Computed values

We ran r2SCAN+rVV10//rev-vdW-DF2 on Al(hfac)* → Al* + hfac* over Rh(100), hfac being hexafluoroacetylacetonate (hfac: hexafluoroacetylacetonate) (remark: the same calculation in rev-vdW-DF2 missed its lab check; a lower path, on which other bonds change too, may exist) and found that its activation barrier from the adsorbed reactant is 1.53 eV. When the reaction MoHCp(CO)3* → MoHCp(CO)2* + CO* on Mo(110) precovered with 1.7 (Cp) per nm² (1.75 nm² cell) is calculated with optB88-vdW//rev-vdW-DF2 (remark: the same calculation in rev-vdW-DF2 missed its lab check on clean surfaces' barriers; an adsorbed state may be short-lived; it may split as it lands; an earlier saddle may be higher), the activation barrier from the adsorbed reactant is 0.13 eV. When the reaction Ir(hfac)(CO)2* → Ir(hfac)(CO)* + CO* on Ir(111) precovered with 1.2 hfac per nm² (1.61 nm² cell, hfac: hexafluoroacetylacetonate) is calculated with r2SCAN+rVV10//rev-vdW-DF2 (remark: the same calculation in rev-vdW-DF2 missed its lab check on clean surfaces' barriers), the activation barrier from the adsorbed reactant is 0.17 eV, the energy of the transition state relative to the gas-phase reactant is -3.35 eV and the energy of the transition state less that on the clean surface, both relative to the gas is -0.01 eV. When the reaction HI* → H* + I* on Ru(0001) precovered with 3.1 Me-amd per nm² (1.59 nm² cell, Me-amd: N,N'-dimethylacetamidinate) is calculated with r2SCAN+rVV10//rev-vdW-DF2 (remark: the same calculation in rev-vdW-DF2 missed its lab check on clean surfaces' barriers; the saddle is mainly another motion than the bond's breaking), the activation barrier from the adsorbed reactant is 0.07 eV and the reverse activation barrier from the separately adsorbed products is 2.74 eV.